First-principles data

At the SevenNet-0 (machine-learned potential) level, CuCd in #62 (using the PdCd cell parameters) shows a lowest optical phonon at the zone centre (negative if imaginary) of 45.54 cm⁻¹. According to HISS, As4Te3 in #166 (1.5 GPa) has a theoretical band gap of 0.00 eV. At the DFT (PBEsol) level, Sc6Se5S in #189 shows a density of states within about 0.4 eV of the Fermi level of 0.670 states/eV per atom, a shear modulus (Hill average) of 53.71 GPa, a Young's modulus (Hill average) of 135.1 GPa, a highest zone-centre vibration of the computed cell of 281.9 cm⁻¹, an energy of mixing from ScS and ScSe in the P63/mmc structure of 5.342 meV/atom and a Poisson's ratio (Hill average) of 0.258. According to r²SCAN+D3(BJ), CaZn2SeO6 in #148 (using the CaZn2TeO6 cell parameters) (remark: without LO-TO splitting) has a top optical phonon of 679 cm-1. According to hybrid DFT (HSE06), Ba4O3 in #215 (+3.6% (111) biaxial strain) has a theoretical smallest direct gap of 0.665 eV, an energy relative to the unstrained cell of 13.49 meV/atom and a mean in-plane stress, positive in tension of 1.821 GPa. According to DFT (r2SCAN), Ca3MgTe4 in #215 (remark: doubtful) has a hole mass (harmonic mean over directions) of 4.839 m_e. At the DFT (PBEsol) level, Sr2Bi2O7 in Imma (-1% biaxial strain in the (010) plane) shows an energy relative to the unstrained cell of 1.792 meV/atom and a mean in-plane stress, positive in tension of -1.921 GPa. According to DFT (PBEsol), wurtzite-kesterite Cu2ZnSiS4 (+0.75% (001) biaxial strain) has an energy relative to the unstrained cell of 0.993 meV/atom and a mean in-plane stress, positive in tension of 1.207 GPa. At the DFT (PBEsol) level, BeCd3S2Se2 in #160 (+0.5% (10-10) biaxial strain) shows a volume of 23.6 Å³/atom. According to rVV10, Ti2V3S4Se6 in #156 has a density of states within about 0.4 eV of the Fermi level of 0.594 states/eV per atom, a spin polarisation near the Fermi level of 37.65 %, a shear modulus (Hill average) of 24.13 GPa, a Young's modulus (Hill average) of 59.91 GPa, an elastic constant C11 of 108.6 GPa and an elastic constant C12 of 22.75 GPa. At the DFT (PBEsol) level, Hf2ZrVN4 in P3m1 shows a phonon-limited resistivity at 300 K of 64.7 μΩ cm. At the DFT (r2SCAN) level, Cs2LiIrCl6 in #225 shows a bulk modulus of 25 GPa.